Calculated properties

| Crystal | Symmetry | Case | Theory | Mean bond length d_C–N over 2 bonds of the defect C that forms the shortest single C–N contact [angstrom] | d(C–N) (3rd shortest bond at the defect) [angstrom] | Total spin magnetic moment [μB] |
|---|---|---|---|---|---|---|
| β-silicon nitride | P6$_{3}$/m | $\mathrm{C_{N}}$-$\mathrm{C_{Si}}$ complex, +2 charge state, slightly distorted from Cs to C1 symmetry | r2SCAN | 1.372 | 1.448 | 1 |